{"formula": "CrBr3 (chromium tribromide)", "case": "atomically thin sheet", "xc": "PBE+rVV10L+U", "electron affinity (EA) [eV]": 4.56}
{"formula": "In3As2Sb", "sg": "P3m1", "case": "(11-20) surface, 4.4 Å film", "xc": "HSE03", "electron affinity (EA) [eV]": 3.48}
{"formula": "(110) tetragonal silicon disulfide surface", "sg": "I-42d", "case": "9.5 Å slab", "xc": "r2SCAN meta-GGA", "electron affinity (EA) [eV]": 4.21}
{"formula": "(100) ZnSrNF surface", "sg": "P4/nmm", "case": "5.5 Å slab", "xc": "r2SCAN meta-GGA", "electron affinity (EA) [eV]": 2.51}